Compound; Space group; System; Method; Remark; Result
TaIr5; Cmmm; (100) surface, 3.9 Å film; DFT-r2SCAN; -; "mean nearest-neighbour (NN) spacing 2.558 Å; slab thickness d between the centres of the outermost atoms 2.162 Å; minimum nearest-neighbour distance 2.517 Å"
ScCoC2; P4/nmm, tetragonal; (100) face, 15.0 Å film; DFT-r2SCAN; -; "mean nearest-neighbour (NN) spacing 1.746 Å; slab thickness d between the centres of the outermost atoms 13.41 Å; minimum nearest-neighbour distance 1.335 Å"
AuAl; Pnma, orthorhombic; (010) face, 7.0 Å film; DFT-r2SCAN; -; "mean nearest-neighbour (NN) spacing 2.523 Å; slab thickness d between the centres of the outermost atoms 5.052 Å; minimum nearest-neighbour distance 2.509 Å"
Fe7Ni2; -; (0001) film, about 7 Å thick ({111} on the underlying cubic axes), with Mn for the outermost Fe; DFT-PBEsol; -; "mean nearest-neighbour (NN) spacing 2.364 Å; vertical height h between the lowest and highest atoms 6.578 Å; distance from a substituted site to the nearest host atom in the film 2.523 Å"
Mg3Y2Au4; P-3m1; (11-20) surface, 9.5 Å film; DFT-r2SCAN; -; "mean nearest-neighbour (NN) spacing 2.794 Å; slab thickness d between the centres of the outermost atoms 7.283 Å; minimum nearest-neighbour distance 2.635 Å"
Cd5SeTe4; I-4m2; (100) surface, 9.1 Å film; DFT-r2SCAN; -; "mean nearest-neighbour (NN) spacing 2.742 Å; slab thickness d between the centres of the outermost atoms 7.558 Å; minimum nearest-neighbour distance 2.611 Å"
Fe5Co6Al; -; (001) film, about 12 Å thick ({110} on the underlying cubic axes), with Ni for the outermost Co; DFT-PBEsol; -; "mean nearest-neighbour (NN) spacing 2.400 Å; vertical height h between the lowest and highest atoms 10.04 Å; distance from a substituted site to the nearest host atom in the film 2.365 Å"
PbHfO3; C2/m; (110) surface, 7.5 Å film; DFT-HSE06; -; "mean nearest-neighbour (NN) spacing 2.067 Å; slab thickness d between the centres of the outermost atoms 6.468 Å; minimum nearest-neighbour distance 1.961 Å"
La2OSe2; Cmc21, orthorhombic; (110) face, 8.0 Å film; DFT-PBEsol; -; "mean nearest-neighbour (NN) spacing 2.488 Å; slab thickness d between the centres of the outermost atoms 8.484 Å; minimum nearest-neighbour distance 2.155 Å"
Ca2MgO3; Immm, orthorhombic; (001) face, 9.8 Å film; DFT-HSE06; -; "mean nearest-neighbour (NN) spacing 2.193 Å; slab thickness d between the centres of the outermost atoms 7.959 Å; minimum nearest-neighbour distance 2.072 Å"
AuAg2SiSe4; I-42m, tetragonal; (100) face, 14.4 Å film; DFT-r2SCAN; -; "mean nearest-neighbour (NN) spacing 2.387 Å; slab thickness d between the centres of the outermost atoms 14.57 Å; minimum nearest-neighbour distance 2.220 Å"
CoNi; -; (001) film, about 8 Å thick ({10-11} on the underlying hexagonal axes), with Fe for the outermost Co; DFT-PBEsol; -; "mean nearest-neighbour (NN) spacing 2.419 Å; vertical height h between the lowest and highest atoms 5.893 Å; distance from a substituted site to the nearest host atom in the film 2.426 Å"
Y6As5Bi; C2/m; (010) surface, 12.4 Å film; DFT-r2SCAN; -; "mean nearest-neighbour (NN) spacing 2.851 Å; slab thickness d between the centres of the outermost atoms 10.53 Å; minimum nearest-neighbour distance 2.792 Å"
ZnSnBi2; I-42d, tetragonal; (110) face, 6.9 Å film; DFT-r2SCAN; -; "mean nearest-neighbour (NN) spacing 2.774 Å; slab thickness d between the centres of the outermost atoms 5.191 Å; minimum nearest-neighbour distance 2.706 Å"
Y2O2BrI; P4mm; sheet, 2 layers; HSE06+D3; -; "mean nearest-neighbour (NN) spacing 2.571 Å; vertical height h between the lowest and highest atoms 14.85 Å; average interlayer spacing 9.061 Å"
LaN2; Fm-3m; (110) surface, 8.1 Å film; DFT-r2SCAN; -; "mean nearest-neighbour (NN) spacing 1.938 Å; slab thickness d between the centres of the outermost atoms 5.974 Å"
AlCu; -; (010) film, about 8 Å thick (on the ordered crystal's own axes), with Sn for the outermost Al; DFT-PBEsol; -; "mean nearest-neighbour (NN) spacing 2.479 Å; vertical height h between the lowest and highest atoms 6.822 Å; distance from a substituted site to the nearest host atom in the film 2.542 Å"
ordered PbSe0.5Te0.5; Pmn21, orthorhombic; (100) face, 4.5 Å film; DFT-HSE06; -; "mean nearest-neighbour (NN) spacing 2.932 Å; slab thickness d between the centres of the outermost atoms 2.379 Å; minimum nearest-neighbour distance 2.851 Å"
In3GaAsSb3; R3m, rhombohedral; (11-20) face, 6.7 Å film; DFT-r2SCAN; -; "mean nearest-neighbour (NN) spacing 2.691 Å; slab thickness d between the centres of the outermost atoms 5.208 Å; minimum nearest-neighbour distance 2.613 Å"
Sr2Pt3Zn6; -; (10-10) film, about 13 Å thick (on the ordered crystal's own axes), with Pd for the outermost Pt; DFT-PBEsol; -; "mean nearest-neighbour (NN) spacing 2.619 Å; vertical height h between the lowest and highest atoms 11.47 Å; distance from a substituted site to the nearest host atom in the film 2.459 Å"
Sc2IrCo; Fm-3m, cubic; (110) face, 6.7 Å film; DFT-r2SCAN; -; "mean nearest-neighbour (NN) spacing 2.704 Å; slab thickness d between the centres of the outermost atoms 4.566 Å; minimum nearest-neighbour distance 2.645 Å"
SrAuP; P63/mmc, hexagonal; (11-20) face, 8.6 Å film; DFT-r2SCAN; -; "mean nearest-neighbour (NN) spacing 2.633 Å; slab thickness d between the centres of the outermost atoms 6.662 Å; minimum nearest-neighbour distance 2.376 Å"
CdNiF4; Cmmm; (100) surface, 10.4 Å film; DFT-HSE06; -; "mean nearest-neighbour (NN) spacing 2.036 Å; slab thickness d between the centres of the outermost atoms 9.793 Å; minimum nearest-neighbour distance 1.944 Å"
CuGe2As3; Imm2, orthorhombic; (100) face, 4.0 Å film; DFT-r2SCAN; -; "mean nearest-neighbour (NN) spacing 2.357 Å; slab thickness d between the centres of the outermost atoms 2.777 Å; minimum nearest-neighbour distance 2.340 Å"
Ba2NiN2; I4/mmm; (001) surface, 18.9 Å film; DFT-HSE06; -; "mean nearest-neighbour (NN) spacing 2.169 Å; slab thickness d between the centres of the outermost atoms 16.72 Å; minimum nearest-neighbour distance 1.738 Å"
Hf2CN; P4/nmm, tetragonal; (110) face, 11.4 Å film; DFT-r2SCAN; -; "mean nearest-neighbour (NN) spacing 2.213 Å; slab thickness d between the centres of the outermost atoms 9.309 Å; minimum nearest-neighbour distance 2.141 Å"
Ca4S3; R-3m, rhombohedral; (10-11) face, 6.8 Å film; DFT-r2SCAN; -; "mean nearest-neighbour (NN) spacing 2.646 Å; slab thickness d between the centres of the outermost atoms 6.336 Å; minimum nearest-neighbour distance 2.563 Å"
LiInI4O12; P-1, triclinic; sheet, 2 layers; HSE06+D3; -; "mean nearest-neighbour (NN) spacing 1.829 Å; vertical height h between the lowest and highest atoms 15.55 Å; average interlayer spacing 8.562 Å"
RuCo4Al5; P4/mmm, tetragonal; (110) face, 8.1 Å film; DFT-r2SCAN; -; "mean nearest-neighbour (NN) spacing 2.425 Å; slab thickness d between the centres of the outermost atoms 6.305 Å; minimum nearest-neighbour distance 2.365 Å"
SrIrCoSi2; I-4m2, tetragonal; (100) face, 8.0 Å film; DFT-r2SCAN; -; "mean nearest-neighbour (NN) spacing 2.425 Å; slab thickness d between the centres of the outermost atoms 6.704 Å; minimum nearest-neighbour distance 2.188 Å"
MgNb2S4; Pnnm, orthorhombic; (100) face, 8.6 Å film; DFT-r2SCAN; -; "mean nearest-neighbour (NN) spacing 2.454 Å; slab thickness d between the centres of the outermost atoms 7.706 Å; minimum nearest-neighbour distance 2.410 Å"
Fe7Co; P-6m2; (11-20) surface, 3.6 Å film; DFT-PBEsol; doubtful: the cells may differ in a second way, such as a distortion that only some of them made, so their differences needn't come from the stated change; "mean nearest-neighbour (NN) spacing 2.339 Å; slab thickness d between the centres of the outermost atoms 2.721 Å; minimum nearest-neighbour distance 2.319 Å"